Crystal & System & Theory & Shortest La-Cl distance (center to ligand) [Å] & Longest La-Cl distance (center to ligand) [Å] & La-O distance [Å] & Cl-La-Cl angle [degrees] & Smallest Cl-La-O angle [degrees] & Largest Cl-La-O angle [degrees] \\
\hline
gaseous LaCl2(OSiMe3)⁺ & doublet, cation of: dichloro(trimethylsiloxo)lanthanum & ωB97X-D3(BJ) & 2.552 & 2.575 & 2.247 & 109 & 93 & 99 \\